Calculated properties

We ran HSE06 on cadmium hafnate (CdHfO3) (R3c) (ordered R3 structure with 100% unlike-atom pairs) and found that its energy relative to the R-3 ordering is 0.395 meV per atom.

When AuAgF6 (P3) is calculated with HSE06 (remark: doubtful: it includes the strain energy of another functional's geometry), the energy relative to the R-3 ordering is 88.19 meV per atom.

We ran HSE06 on Hf6NO (P-3) (remark: doubtful: it includes the strain energy of another functional's geometry) and found that its energy relative to the R-3 ordering is 5.102 meV per atom.

When ZnIrBr6 (P-3) is calculated with PET-OMAD-S (machine-learned potential) (remark: doubtful: the cells may differ in a second way, such as a distortion that only some of them made, so their differences needn't come from the stated change), the energy relative to the R-3 ordering is -22.65 meV per atom.